Calculated properties

Within r2SCAN+D3(BJ), vanadium at the tungsten position (site 3 of 4) in W4S5Se3 (Pm, No. 6) (12.5% V substitution) (remark: doubtful: the moment doesn't fit the electron count, so bands are partly filled on this k-mesh) is found to have a net μ_spin per cell of 0.656 μ_B and a maximum local spin moment of 0.479 μ_B.
4H-ZnS (P63mc) was studied in DFT-PBE, where its calculated largest energy gap near the Fermi level equals 2.047 eV and its calculated HOMO-LUMO gap equals 2.047 eV. In experiments on ZnS (P63mc), the band gap is 3.85 eV (4H).
Within DFT-PBEsol, NiFeB2 (Pmn2_1, No. 31) is found to have a ΔHf of -0.41 eV atom⁻¹.
Within DFT (LDA), a sheet of alpha-SnSe (2L) is found to have an average electron effective mass of 0.14 m_0.
Within DFT (LDA), Al2IrMg (Fm-3m, No. 225) is found to have an electronic DOS in a window of about ±0.4 eV centered on the Fermi energy of 0.231 states/eV per atom.
A sheet of PbBr2 (P-3m1, No. 164) (3L) was studied in PBE0@PBE, where its IP equals 7.84 eV.
Within DFT-PBE, a (110) slab of BiPb (P4/mmm, No. 123) (d_slab = 7.5 Å) is found to have an E_vac − EF of 3.91 eV.
Within PBE+D3(BJ), a sheet of Bi4TeS5 is found to have a harmonic mean of the directional hole effective masses of 1.004 m_0.
A (010) slab of SnCa2O4 (Pbam, No. 55) (d_slab = 9.7 Å) was studied in PBE+rVV10L (remark: doubtful: it includes the strain energy of another functional's geometry), where its surface energy equals 1.42 J/m^2.
Within r2SCAN+D3(BJ), the point defect Si_Pt^{×} (site 4 of 4) in Pt4GeSi3 (Pm, No. 6) (32-atom cell, chemical potentials of the pure elements) (remark: doubtful: it includes the strain energy of another functional's geometry) is found to have an energy of formation of 3.18 eV.
Within DFT-PBEsol, a (100) slab of NiZrSi2 (Pmn2_1, No. 31) (d_slab = 5.8 Å) is found to have an average distance from each atom to its closest neighbor of 2.427 Å, a film thickness measured between the outermost atomic centers of 4.120 Å and a shortest nearest-neighbor distance of 2.280 Å.
Within vdW-DF2, a sheet of CrBr3 (R-3, No. 148) (1 monolayer) is found to have a magnetization M of 0.75 μ_B/atom.
A (001) slab of Al2Zn (Immm, No. 71) (d_slab = 8.5 Å) was studied in PBE+D3 (remark: doubtful: it includes the strain energy of another functional's geometry), where its surface energy equals 1.26 J/m^2.
The point defect V_Cl^{×} (site 2 of 3) in CrCl3 (P3_212, No. 153) (24-atom simulation cell) was studied in DFT (LDA), where its calculated HOMO-LUMO gap equals 0.294 eV.
The (010) surface of CsInSe3 (P21/c) (11.8 Å film) was studied in HSE06@PBE, where its IP equals 5.30 eV.
Within DFT-PBEsol, ZnHgCd2S4 (Amm2, No. 38) is found to have a density ρ of 5.470 g/cm3, an average distance from each atom to its closest neighbor of 2.430 Å, a unit-cell parameter a of 4.039 Å, a length of lattice vector b of 8.110 Å, a unit-cell parameter c of 11.47 Å and a mean separation ⟨d⟩ between cadmium and its 4 closest neighbors of 2.521 Å.